First-principles data

[HSE06] ZrTiVO (Immm): calculated electronic band gap = 0.00 eV
[r2SCAN-L] FeTi4 (I4/m), at 3 GPa: calculated electronic band gap = 0.00 eV
[AM05] thortveitite (scandium disilicate) (C2/m), at 12 GPa: calculated electronic band gap = 4.56 eV
[optB88-vdW] Li2ZnI4 (lithium zinc iodide) (Cmmm): calculated electronic band gap = 1.67 eV
[HSE06] CrGeF6 (R-3): calculated electronic band gap = 1.52 eV
[HSE06] NbTiN (P4/nmm): calculated electronic band gap = 0.00 eV
[WC] Sr2Cu2HfSe5 (C2/m): calculated electronic band gap = 0.00 eV
[HSE06] ZnCd3SSe2Te (Cm), +3% uniaxial strain along [010]: calculated electronic band gap = 1.49 eV
[HISS] ordered Hf0.5Ti0.5Se2 (C2/m): calculated electronic band gap = 0.80 eV
[rev-vdW-DF2] ZnPb3Se2Te2 (R-3m) (remark: doubtful: the gap is so narrow that the bands may be crossed or inverted): calculated electronic band gap = 0.04 eV
[GLLB-SC] PtZrGe (F-43m), at 6 GPa: calculated electronic band gap = 1.60 eV
[HSE12s] PbNb10Si (C2/m): calculated electronic band gap = 0.00 eV